{"compound": "tetragonal CaNiN", "space_group": "#131", "method": "r2SCAN", "density [g/cm³]": 4.28, "cohesive energy [eV/atom]": 4.60}
{"compound": "tetragonal AgGaGe2P4", "space_group": "#82", "system": "temperature: 300, grain: 50", "method": "Boltzmann equation in r2SCAN", "mean lattice thermal conductivity at 300 K by the Boltzmann equation in r2SCAN [W/(m K)]": 18.81, "lattice thermal conductivity in its worst direction at 300 K by the Boltzmann equation in r2SCAN [W/(m K)]": 16.97, "ratio of the best direction's lattice thermal conductivity to the worst's at 300 K by the Boltzmann equation in r2SCAN": 1.16, "mean width of the phonons, as a share of their frequency, at 300 K by the Boltzmann equation in r2SCAN [%]": 0.54, "share of the lattice thermal conductivity that is tunnelling between modes at 300 K by the Boltzmann equation in r2SCAN [%]": 0.40, "mean lattice thermal conductivity in r2SCAN at 300 K in grains of 50 nm [W/(m K)]": 5}
{"compound": "orthorhombic Al3Ge", "space_group": "#63", "method": "r2SCAN", "magnetic moment [μB per atom]": 0.00}
{"compound": "MgZnSc3SbS8", "space_group": "R3m", "method": "HSE06", "formation energy [eV per atom]": -1.54}
{"compound": "tetragonal TaNb4C5", "space_group": "#87", "system": "spin-orbit: if heavy", "method": "Eliashberg theory (on r2SCAN's linear response, with PBEsol's spin-orbit correction)", "coherence length without defects in r2SCAN, with any correction for spin-orbit coupling [nm]": 34, "spread of the superconducting gap over the Fermi surface in r2SCAN, with any correction for spin-orbit coupling [%]": 26, "product of λ and the phonons' mean square energy in r2SCAN, with any correction for spin-orbit coupling [meV²]": 1330}
{"compound": "rhombohedral HgSiO3", "space_group": "#148", "method": "r2SCAN0", "electronic permittivity": 2.66, "lowest optical vibration at Γ [cm⁻¹]": 33, "highest vibration at Γ, with the longitudinal shift [cm⁻¹]": 1168}
{"compound": "tetragonal CaPbSnTe3", "space_group": "#107", "system": "temperature: 600, bands: hse06, doping: 19", "method": "r2SCAN's bands fitted to HSE06's (with spin-orbit coupling)", "band gap of the bands used, in HSE06 with spin-orbit coupling, negative for an overlap [eV]": 0.47}
{"compound": "rhombohedral Sr6TeO6F6", "space_group": "#148", "method": "r2SCAN", "magnetic moment [μB per atom]": 0.00}
{"compound": "tetragonal Nb4MoGaSn2", "space_group": "#140", "method": "r2SCAN+rVV10", "theoretical band gap [eV]": 0.00}
{"compound": "Zr3W2N8", "space_group": "Cmce", "method": "r2SCAN", "shear modulus [GPa]": 78, "Young's modulus [GPa]": 203}
{"compound": "monoclinic ZrNbO3N", "space_group": "#14", "method": "HSE06", "volume [Å³ per atom]": 11.1}
{"compound": "chalcopyrite CdGeAs2", "system": "(103)-oriented surface", "method": "r2SCAN", "surface energy [J/m²]": 0.62}